First-principles data

compound  case  functional  remark  charge state of lowest formation energy over the whole Si band gap [e]
interface between Si4O5N2 and Si(001)  Si dangling bond (backed by three Si, a centre of the Pb family) with added Cl near the interface, 0.9 Å into the Si from interface 1  DFT-r2SCAN  one site in one model; shallow levels aren't counted; a lower structure may be missing  0.00
an O vacancy near the interface of SiO2 on Si(001) under 1.5% biaxial tension  0.3 Å into the Si from interface 1, at a site bonded to 2 Si  DFT-HSE06  one site in one model; shallow levels aren't counted  0.00
Si dangling bond (backed by two Si and one O) with added OH near the interface of La-doped HfO2/SiO2 on Si(001)  0.4 Å into the Si from interface 4, the lower (001) face of Si against SiO2  HISS  one site in one model; shallow levels aren't counted; a lower structure may be missing  0.00